| Compound | Symmetry | Case | Method | Remark | Formation energy [eV] |
|---|---|---|---|---|---|
| Ti8CN4 | R-3m | neutral N vacancy (site 1 of 2), 26-atom cell, from the pure elements | DFT-PBEsol | - | 4.20 |
| monoclinic Sc₄SiAsS₂ | P2/m, no. 10 | neutral As vacancy (VAs), 32-atom supercell, elemental reference states | PET-OMat-S (machine-learned potential) | - | 3.03 |
| tetragonal ZrFe₄Al₈ | I4/mmm, no. 139 | neutral antisite Zr on the Fe sublattice (ZrFe), 26-atom supercell, elemental reference states | DFT-PBEsol | - | 2.49 |
| cubic KSrRhH₆ | F4̄3m, no. 216 | neutral H self-interstitial (Hᵢ), 36-atom supercell, elemental reference states | DFT (r2SCAN) | - | 1.46 |
| Y5Ir4Pd | P4/mmm | neutral Ir vacancy (site 1 of 2), 40-atom cell, from the pure elements | MS-PBEl | doubtful: it includes the strain energy of another functional's geometry | 1.00 |
| orthorhombic TaNiTe₂ | Pmna, no. 53 | neutral Ta self-interstitial (Taᵢ), 32-atom supercell, elemental reference states | hybrid DFT (HSE06) | doubtful: it includes the strain energy of another functional's geometry | 2.12 |
| PtPdF5 | C2/c | neutral Pt-on-Pd antisite, 28-atom cell, from the pure elements | DFT (r2SCAN) | - | 0.61 |
| rhombohedral Mg₂YBiO₆ | R3, no. 146 | neutral Y vacancy (VY), 40-atom supercell, elemental reference states | hybrid DFT (HSE06) | doubtful: it includes the strain energy of another functional's geometry | 14.10 |
| Sr2Pt4Si3 | C2 | neutral He interstitial, 36-atom cell, from the pure elements | hybrid DFT (HSE06) | doubtful: it includes the strain energy of another functional's geometry | 1.08 |
| Y7Pt3 | P63mc | neutral Y vacancy (site 3 of 3), 40-atom cell, Pt-rich | hybrid DFT (HSE06) | doubtful: it includes the strain energy of another functional's geometry | 0.28 |
| trigonal Ti₃AgS₆ | P3̄1c, no. 163 | neutral Ti self-interstitial (Tiᵢ), 40-atom supercell, elemental reference states | optB88-vdW | doubtful: it includes the strain energy of another functional's geometry | -1.45 |
| Mg2Cd4SeTe5 | Pmm2 | neutral Cd vacancy (site 3 of 4), 24-atom cell, from the pure elements | SevenNet-l3i5 (machine-learned potential) | - | 1.99 |
| monoclinic BaAg₆In₆ | C2/m, no. 12 | neutral antisite Ba on the In sublattice (BaIn) (site 3 of 3), 26-atom supercell, elemental reference states | SOGGA | doubtful: it includes the strain energy of another functional's geometry | 0.54 |
| rhombohedral SnZrO₃ | R3̄, no. 148 | neutral O vacancy (VO), 40-atom supercell, elemental reference states | optB86b-vdW | doubtful: it includes the strain energy of another functional's geometry | 5.72 |
| trigonal Y₃SeS₂ | P3̄m1, no. 164 | neutral Y vacancy (VY) (next to 6 S), 24-atom supercell, elemental reference states | hybrid DFT (HSE06) | doubtful: it includes the strain energy of another functional's geometry | 1.03 |
| tetragonal Ag₉Al₂Sn | P4/mmm, no. 123 | neutral Ag vacancy (VAg) (site 1 of 4), 24-atom supercell, elemental reference states | PET-OMAD-S (machine-learned potential) | - | 0.60 |
| tetragonal TiIr₂Ga | I4/mmm, no. 139 | neutral antisite Ir on the Ga sublattice (IrGa), 32-atom supercell, elemental reference states | r2SCAN+SOC | doubtful: it includes the strain energy of another functional's geometry | 1.31 |
| hexagonal Ti₆Al₂P | P6̄2m, no. 189 | neutral antisite P on the Al sublattice (PAl), 54-atom supercell, elemental reference states | DFT-PBEsol | - | -2.59 |
| tetragonal WMo₁₄Al | P4/mmm, no. 123 | neutral O interstitial (Oᵢ), 32-atom supercell, elemental reference states | DFT-PBEsol | - | -1.71 |
| tetragonal Ag₂HgSnTe₄ | I4̄2m, no. 121 | neutral Te vacancy (VTe), 32-atom supercell, elemental reference states | optB88-vdW | doubtful: it includes the strain energy of another functional's geometry | 1.06 |
| cubic Mg₂Sc₆CO | Fm3̄m, no. 225 | neutral C vacancy (VC), 40-atom supercell, elemental reference states | r2SCAN+D3(BJ) | - | 2.71 |
| orthorhombic Fe₁₄GaGe | Cmmm, no. 65 | neutral Fe vacancy (VFe) (site 2 of 6), 32-atom supercell, elemental reference states | DFT (r2SCAN) | - | 2.11 |
| YAu8Al4 | C2/m | neutral H interstitial, 26-atom cell, from the pure elements | PET-MAD-S 1.6 (machine-learned potential) | - | 0.91 |
| ε-Ni₃N | - | neutral N self-interstitial (Nᵢ), supercell of 24 atoms, under nitrogen-rich conditions | PET-OMat-S (machine-learned potential) | - | 1.63 |